Simulation summary

formula	space group	case	functional	remark	result
amorphous indium gallium zinc oxide with an atomic ratio of In:Ga:Zn = 3:2:1	-	In atom (neighbours O at 2.04, 2.05, 2.05 and 2.12 Å; nearest metal Ga at 3.28 Å; 2.5 Å from the defect) at an O vacancy (charge +1; the missing O was bonded to 3 In and 1 Ga; nearest metals In at 1.9 Å, In at 2.3 Å, In at 2.5 Å, Ga at 2.8 Å and In at 3.8 Å)	LAK on r2SCAN geometries	not checked against measurements; a learned potential made the glass; it may ionize in a larger cell; the isotropic part lacks core polarization; this form is never the stable one in HSE06	isotropic hyperfine constant A_iso of ¹¹⁵In 198 MHz; weakest principal hyperfine coupling to the indium-115 nucleus 191 MHz; ¹¹⁵In HFCC (intermediate-magnitude principal component) 193 MHz; principal value of A(¹¹⁵In) with the largest magnitude 210 MHz
cubic RuAl	Pm3̄m, cubic	free-standing [100] NW (diameter 1.47 nm), 38 atoms/cell, cell formula Al₁₉Ru₁₉, 300 K, I ∥ wire axis	RPBE on rescaled r2SCAN geometries	not checked against measurements; functionals differ widely on its moments; the k-mesh may miscount a channel; another spin state competes	Sharvin conductance 21.0 G₀; conductance per unit cross-section in the ballistic limit 0.940 ×10¹⁵ S/m²; Sharvin conductance per unit area relative to the bulk value 0.757; conductivity relative to bulk at the same constant relaxation time 0.449; majority-spin fraction of the ballistic conductance 49 %
H:Si₀.₅Ge₀.₅(100)-(2×1) with both atoms of every dimer singly H-terminated	-	surface Si atom (bonded to 2 Si and Ge, and to O of the adsorbate; 1.3 Å below the adsorbate-free surface's top heavy atom) beside adsorbed atomic O, areal coverage of 0.82 per square nanometer	r2SCAN on r2SCAN+rVV10 geometries	one random arrangement of the alloy; a bond of the surface opens	atoms-in-molecules (AIM) charge on Si in the ground state 1.01 e; Si Bader charge (core-hole state, incl. hole charge) -0.04 e
reaction Rh(MeCp)(chd)* + O* → Rh(cyclo[CH2CHCHCHCHCH])(MeCp)* + OH* on Rh(211)	-	chd: 1,3-cyclohexadiene	rev-vdW-DF2	-	C-H separation at the saddle point for the dissociating bond 1.37 Å; TS H···O distance (bond formation) 1.23 Å; ν_imag of the transition state (magnitude, slab frozen) 1409 1/cm; total net Bader charge of the adsorbed species in the TS geometry -0.44 e; ZPE correction to the forward barrier -0.10 eV
a-InGaZnO₄ with OH coverage of 6.9 nm⁻²	-	C atom (bonded to 3 H and C; one of 2 alike) of intact adsorbed AlMe2(OiPr), areal coverage of 0.86 per square nanometer	r2SCAN on r2SCAN+rVV10 geometries	one small patch, and a learned potential made the glass; the surface is metastable, as it has a lower form; a bond of the surface opens	atoms-in-molecules (AIM) charge on C in the ground state -0.06 e; C Bader charge (core-hole state, incl. hole charge) -1.10 e; ΔN_Bader of the adsorbate (core-hole state minus ground state, overestimates charge transfer) 0.08; difference between the highest and lowest initial-state C 1s shifts of like atoms 0.24 eV
gas-phase dissociation MoCl4(OMe)⁻ → MoCl4⁻ + OCH3	-	-	ωB97M-V//ωB97X-D3(BJ)	not checked against measurements	dissociation energy D_0 3.00 eV
near-interface oxygen vacancy in a-Al₂O₃/a-InGaZnO₄	-	1.6 Å into the amorphous InGaZnO4 from interface 2, total charge +1, reaction: H in the O vacancy → the vacancy + H on a nearby anion	r2SCAN + harmonic transition-state theory	one path at one site in one model; only H's modes are counted; no tunnelling; not checked against measurements	hydrogen-to-deuterium isotope effect on the forward reaction rate at 125 °C 1.8; hydrogen-to-deuterium isotope effect on the forward reaction rate at 400 °C 1.6
amorphous gallium zinc oxide with an atomic Ga:Zn ratio of 1:5	-	O atom (bonded to 4 Zn; 3.31 Å from the defect) at an O vacancy holding two H (charge +2; as one H on metal and a hydroxyl; the missing O was bonded to 4 Zn; nearest metals Zn at 2.1 Å, Zn at 2.2 Å, Zn at 2.3 Å, Zn at 2.8 Å and Zn at 3.7 Å)	r2SCAN	such values missed their lab check; a learned potential made the glass	oxygen-17 quadrupolar coupling C_Q 1.94 MHz; quadrupole asymmetry parameter η 0.66